amorphous SiO₂ with 4.1 OH/nm², loss peak (mostly the bend of OH bonded to Si) in the infrared difference spectrum (after less before, reacting groups only, field normal to the surface, 20 cm-1 line width) of the step O-H* + Si(nPr)(OMe)3 → O-Si(nPr)(OMe)2* + MeOH, 1.5 nm² cell; r2SCAN+rVV10 (remark: not checked against measurements; one small patch, and a learned potential made the glass; the product may have lower forms); infrared (IR) absorption intensity lost per simulation cell, as for one line of the same height 5.7 km/mol
Ge(110) covered with hydrogen except at the reacting site, loss peak (mostly the Ge-H stretch of GeH bonded to three Ge) in the infrared difference spectrum (after less before, reacting groups only, field normal to the surface, 20 cm-1 line width) of the step PH3(g) → PH2* + H* (at two bonded surface atoms (bare Ge and bare Ge)), 1.4 nm² cell; r2SCAN+rVV10 (remark: not checked against measurements; this method's intensities are noisy on Si and Ge, and weak ones by twofold or more; the product may have lower forms); infrared (IR) absorption intensity lost per simulation cell, as for one line of the same height 11 km/mol
Si(110) covered with hydrogen except at the reacting site, loss peak (mostly the Si-H stretch of SiH bonded to three Si; the lower in wavenumber of 2 such) in the infrared difference spectrum (after less before, reacting groups only, field normal to the surface, 20 cm-1 line width) of the step SiH2CH3* → SiH* + CH4(g) (at two bonded surface atoms (Si-SiH2CH3 and Si-H)), 1.3 nm² cell; r2SCAN+rVV10 (remark: not checked against measurements; this method's intensities are noisy on Si and Ge, and weak ones by twofold or more; the product may have lower forms); infrared (IR) absorption intensity lost per simulation cell, as for one line of the same height 5.7 km/mol